harmonic transition-state theory on r2SCAN+rVV10//rev-vdW-DF2 run on CH₃C(O)NCH* → CH₃C(O)NC* + H* on Ir(111) (remark: the same calculation in rev-vdW-DF2 missed its lab check on barriers; no saddle, as the path falls straight to the products) finished: lg(k_fwd/s⁻¹) at 200 °C = 7.5, lg(k_fwd/s⁻¹) at 300 °C = 8.4, lg(k_fwd/s⁻¹) at 400 °C = 9.1, log10 of the backward rate constant in site⁻¹ s⁻¹ at 300 °C and unit coverages = 4.4
ωB97M-V//ωB97X-D3(BJ) run on gaseous NbO(NH2)2, name: diamidooxoniobium finished: Nb(4d) character of the hole left by vertical ionisation = 66 %, Nb(5s) character of the hole left by vertical ionisation = 24 %, weight of the vertical-ionisation hole orbital outside the span of the occupied free-atom shells = 4 %, RMS radius of the orbital vacated by vertical ionization = 1.5 Å
HSE06 on r2SCAN geometries run on amorphous InGaZnO₄ quenched at 270 K/ps, O atom (neighbours Ga at 1.91 Å (which has 3 O), Zn at 1.99 Å (4 O), Zn at 2.06 Å (5 O), Zn at 2.12 Å (5 O); 2.01 Å from the defect) at an O vacancy (charge +1; the missing O was bonded to 2 In and 1 Ga; nearest metals Ga at 1.3 Å, In at 2.3 Å, In at 3.0 Å, Zn at 3.1 Å and Zn at 3.6 Å) (remark: not checked against measurements; a learned potential made the glass; it may ionize in a larger cell; this form is never the stable one in HSE06) finished: isotropic hyperfine interaction constant of the ¹⁷O nucleus = -76.0 MHz, principal ¹⁷O hyperfine coupling constant of smallest magnitude = -63.0 MHz, intermediate-magnitude principal value of the ¹⁷O hyperfine tensor = -63.0 MHz, largest-magnitude ¹⁷O A-tensor principal component = -101 MHz
r2SCAN+rVV10 run on otherwise H-covered Si(001)-2×1, band of the Ge-H stretch of GeH bonded to Ge and two Si (one mode per cell) at the reacting site after the step H2O(g) → OH* + H* (at the two atoms of one dimer (bare Ge and bare Ge)), 2.4 nm² cell (remark: not checked against measurements; this method's intensities are noisy on Si and Ge, and weak ones by twofold or more; the product may have lower forms) finished: per-cell infrared absorption intensity for light polarized normal to the surface = 26 km/mol
rev-vdW-DF2 run on reaction of adsorbed N(CH₃)₂ with adsorbed HCOOH to form adsorbed HN(CH₃)₂ and HCOO on W(110) (remark: this method missed its lab check) finished: activation energy Ea (reference: reactants adsorbed separately) = 0.55 eV
DD-PBE0 on HSE06 geometries run on alpha-quartz SiO2 (P3221), Zr on Si's site next to a vacancy of O, charge -1, spin 1/2, about C1 symmetry, nucleus: O with 1 Si at 1.58 Å and 1 Zr at 2.01 Å, 2.01 Å from the atom with the most spin finished: ¹⁷O A_iso = -3.81 MHz, uniaxial hyperfine constant b of the oxygen-17 nucleus (A∥ = a + 2b) = -4.65 MHz, ¹⁷O quadrupolar coupling constant CQ = -2.52 MHz, N↑ − N↓ in the atom's Voronoi cell = 0.049 electrons
rev-vdW-DF2 run on dissociation of adsorbed RuF into adsorbed Ru and F on Ru(0001) with 11.8 preadsorbed O atoms per nm², 1.02 nm² surface supercell (remark: this method puts whole depositions too far uphill; the products may have a lower form, or attract) finished: energy of reaction with all species adsorbed separately = 1.08 eV
PBEsol on rescaled r2SCAN geometries run on CoSi (P2₁3, cubic), self-supporting film (orientation (100), thickness 0.88 nm), 16 atomic layers, both surfaces Co/Si-terminated and cut 0.87 Å above the next Co/Si plane, T = 300 K, transport along the lower-conductivity in-plane <100> direction (remark: not checked against measurements; functionals differ widely on its moments) finished: ballistic conductance per width G/W at -0.2 eV relative to the Fermi level = 3.86 G₀/nm, ballistic conductance per width G/W at -0.1 eV relative to the Fermi level = 3.95 G₀/nm, ballistic conductance per width G/W at +0.1 eV relative to the Fermi level = 4.87 G₀/nm, ballistic conductance per width G/W at +0.2 eV relative to the Fermi level = 4.02 G₀/nm
LDA run on rock salt Al0.67Sc0.33N with Lu on 12.5% of the cation sites, stress-free, one quasi-random Al26Sc16Lu6N48 cell (remark: the same calculation in r2SCAN+rVV10 missed its lab check) finished: energy relative to the wurtzite phase = 7.9 meV per formula unit
B3LYP-D4/C-PCM with no outer waters run on [BF₃(H₂O)](aq), singlet, tetrahedral structure finished: O–H distance for the bond involving the most positive hydrogen atom = 0.977 Å, vibrational ZPE = 99.1 kJ mol⁻¹, coordination number of boron = 4
harmonic transition-state theory on r2SCAN+rVV10//rev-vdW-DF2 run on β-Mo₂N(001) surface reaction H₂O(ad) + Br(ad) → HBr(ad) + OH(ad) (Mo/N termination) (remark: the same calculation in rev-vdW-DF2 missed its lab check on barriers; only an estimate, as no saddle converged) finished: log10(kf/s⁻¹) at 200 °C, per site at unit coverages = -4.1, log10(kf/s⁻¹) at 300 °C, per site at unit coverages = -1.1, log10(kf/s⁻¹) at 400 °C, per site at unit coverages = 1.0
ωB97M-V//ωB97X-D3(BJ) run on gas-phase reaction MoF₃(NH₂)⁻ → MoF₃⁻ + NH₂ (remark: not checked against measurements; a ground state's spin is unsure) finished: 0 K dissociation energy = 3.28 eV
r2SCAN+rVV10 run on H-terminated GaN(0001̄) apart from the reaction site, reaction CH3* + H* → CH4(g) (recombinative desorption) at two neighbouring top atoms (N-CH3 and N-H), 0.75 ML H coverage, 1.05 nm² surface cell (remark: this method missed its lab check on barriers; a higher saddle may lie on the way; a spin crossing wasn't calculated; its electronic state is in doubt; the saddle covers only part of the step) finished: backward barrier from the adsorbed products = 0.41 eV
RPBE//rev-vdW-DF2 run on Mo(N(CH3)2)4 adsorbed on Mo(110) precovered with 4.6 O per nm², 1.75 nm² surface supercell (remark: the same calculation in rev-vdW-DF2 missed its lab check on clean surfaces) finished: adsorption energy, with more negative values meaning stronger binding = -0.07 eV
r2SCAN+rVV10 run on pristine (1̄11) facet of m-HfO₂, surface Hf atom (bonded to 6 O, and to S of the adsorbate; 1.1 Å below the adsorbate-free surface's top heavy atom) beside intact adsorbed H2S, adsorbate coverage of 0.76 per nm² (remark: at best metastable, as a reacted form is lower) finished: shortest Hf–O bond length = 2.07 Å, distance from Hf to its farthest bonded O neighbor = 2.29 Å, Hf(surface)-S(adsorbate) bond distance = 2.80 Å
B2GP-PLYP-D3(BJ)//ωB97X-D3(BJ) run on neutral Cl loss channel in DEA to gaseous InCl(OH₂) leaving In(OH₂)⁻ as a loosely bound complex (remark: not checked against measurements) finished: thermochemical reaction threshold ΔE(0 K) = 4.18 eV
transition-state theory on r2SCAN+rVV10 run on clean silicon (001) surface with a 2×1 reconstruction, reaction Si2H6(g) → Si2H5* + H* (dissociative adsorption; Si2H5 goes to the C atom and H to the Si atom) at the two atoms of one dimer (bare Si and bare C), surface cell area 2.36 nm² (remark: this method missed its lab check on barriers) finished: log₁₀ of the rate of crossing the barrier from the gas, per free site, in s⁻¹, at p = 1 Torr and T = 400 °C = 3.9, log₁₀ of the rate of crossing the barrier from the gas, per free site, in s⁻¹, at p = 1 Torr and T = 600 °C = 3.4, log₁₀ of the rate of crossing the barrier from the gas, per free site, in s⁻¹, at p = 1 Torr and T = 800 °C = 3.2, log₁₀ of the rate of crossing the barrier from the gas, per free site, in s⁻¹, at p = 1 Torr and T = 1000 °C = 3.1, log10(k/s⁻¹) from the adsorbed state at 400 °C = 11.5, log10(k/s⁻¹) from the adsorbed state at 600 °C = 11.6
LAK on r2SCAN geometries run on amorphous In-Ga-Zn oxide (In:Ga:Zn = 1:1:4), O vacancy holding two H (charge +1; as two H on metals; the missing O was bonded to 1 In and 3 Zn; nearest metals Zn at 1.8 Å, Zn at 1.9 Å, Zn at 2.1 Å, In at 2.6 Å and Ga at 3.2 Å) (remark: not checked against measurements; a learned potential made the glass; this form is never the stable one in HSE06) finished: standard deviation σ of the entire In, Ga and H hyperfine pattern in ESR = 11.4 mT, residual In, Ga and H hyperfine-induced ESR width without the dominant nucleus (SD of the full spectrum about its centre) = 5.9 mT, participation ratio P of the spin distribution (~160-atom cell, whole cell = 1) = 0.060
r2SCAN-D4//ωB97X-D3(BJ) run on gas-phase dissociative ionization e⁻ + nBu → CH3CH2CH2CH⁺ (rearranged) + H + 2 e⁻, parent molecule: butyl radical (remark: not checked against measurements) finished: thermochemical reaction threshold ΔE(0 K) = 10.73 eV
HSE06 run on wurtzite ZnO (P63mc), N on O's site next to a vacancy of Zn, charge 0, spin 1/2, about C1 symmetry, nucleus: Zn with 3 O at 1.96 to 2.02 Å and 1 N at 1.99 Å, 1.99 Å from the atom with the most spin (remark: this charge is never the stable one; the isotropic part lacks core polarization) finished: principal component of A(⁶⁷Zn) with the smallest absolute value = -7.55 MHz, zinc-67 hyperfine interaction along the principal axis of intermediate coupling strength = -12.4 MHz, zinc-67 hyperfine interaction along the principal axis of strongest coupling = -14.6 MHz
r2SCAN+rVV10 run on Si(001)-(2×1) with all other surface sites capped by H, reaction BCl3(g) → BCl2* + Cl* (dissociative adsorption; BCl2 goes to the Ge atom and Cl to the Si atom) at the two atoms of one dimer (bare Si and bare Ge), surface cell area 2.36 nm² (remark: this method missed its lab check on barriers; no saddle was found) finished: barrier height with respect to the start of the path = 0.00 eV
r2SCAN + Boltzmann transport with a constant mean free path run on LaSn2 (Cmmm), r2SCAN structure, axes a < c < b (remark: this method missed its lab check) finished: single-band carrier concentration at 295 K from the absolute value of the mean RH = 3.19 ×10²² cm⁻³, Hall mobility μH at 295 K per nanometer of mean free path = 0.997 cm²/Vs
B2GP-PLYP-D3(BJ)//ωB97X-D3(BJ) run on gas-phase ion-pair formation e⁻ + In(MeCp) → In⁺ + MeCp⁻ + e⁻ (remark: not checked against measurements) finished: thermochemical reaction threshold ΔE(0 K) = 7.30 eV
B2GP-PLYP-D3(BJ)//ωB97X-D3(BJ) run on ZrFCl⁺ formation from gas-phase ZrF₂Cl (e⁻ + ZrF₂Cl → ZrFCl⁺ + F + 2e⁻) (remark: not checked against measurements) finished: thermochemical reaction threshold ΔE(0 K) = 14.11 eV